Computed values

ordered PtS₀.₈Se₁.₂ (#164), neutral vacancy on the Se sublattice (site 3 of 3), supercell size: 60 atoms, reference: pure elements by PET-MAD-S 1.6 (machine-learned potential) (remark: doubtful: it includes the strain energy of another functional's geometry) -> defect formation energy 2.2 eV
Al₂PtBa (#160) by SevenNet-0 (machine-learned potential) -> lowest optical phonon at the zone centre (negative if imaginary) 56.35 cm⁻¹